DFT results

## SiH on the (10-15) surface of ruthenium
optB88-vdW//rev-vdW-DF2 results
remark: the same calculation in rev-vdW-DF2 missed its lab check
formation energy (against SiH4(g) and H2(g)): -2.31 eV

## MoCl adsorbed on Mo(110) precovered with 7.1 Cl per nm², 1.12 nm² cell
RPBE//rev-vdW-DF2 results
remark: the same calculation in rev-vdW-DF2 missed its lab check on clean surfaces
formation energy (against Mo(s), HCl(g) and H2(g)): 0.73 eV
change in adsorption energy from the clean surface (positive if weaker): 1.17 eV

## N_O defect in melt-quenched amorphous InGaZnO4 (quench rate: 3 K/ps), O position with an original first shell of Ga at 1.82 Å, Zn at 1.91 Å and In at 2.07 Å, E_C − E_F = 0, w.r.t. ½N2 and ½O2
DD-PBE0 results
remark: a learned potential made the glass; not checked against measurements, and a related check on crystals missed; a single hole may be bound too weakly; one site in one model
formation energy (charge 0): 4.36 eV

## Ir(CH2CHCH2)2(CH2CHCH) adsorbed on Ir(211)
rev-vdW-DF2 results
remark: this method missed its lab check; some starts fell apart, so it may be short-lived
formation energy (against Ir(s), CH4(g) and H2(g)): 5.20 eV

## CH3C(C)CH3 on the (111) surface of rhodium
optB88-vdW//rev-vdW-DF2 results
remark: the same calculation in rev-vdW-DF2 missed its lab check
formation energy (against CH4(g) and H2(g)): 2.42 eV